DFT-r2SCAN gives monoclinic WMo2TiGe8 (Pm) (remark: doubtful: it includes the strain energy of another functional's geometry) an energy of mixing from TiMo3Ge8 and TiW3Ge8 in the Pm structure of -0.264 meV/atom.